Computed values

[PBE-D3] Mg2(but-2-ynedioate)₂(1,4-diazabicyclo[2.2.2]octane): binding energy of NF3 = 16.7 kJ mol⁻¹, ρ_calc = 0.750 g/cc, largest cavity diameter = 6.93 Å, Df = 5.7 Å